Calculated properties

| formula | space group | system | theory | E<sub>vac</sub> − E<sub>F</sub> [eV] |
|---|---|---|---|---|
| LiSr<sub>4</sub>In<sub>3</sub> (01-18) surface | R-3m, No. 166 | - | r2SCAN+rVV10 | 3.11 |
| HfPt3 | Pmmn | (001) surface | DFT-r2SCAN | 5.29 |
| ScPtGe (101) surface | Pnma, No. 62 | - | DFT-r2SCAN | 3.68 |
| Ba<sub>2</sub>Ag<sub>2</sub>Sn (110) surface | C2/c, No. 15 | - | r2SCAN+rVV10 | 1.89 |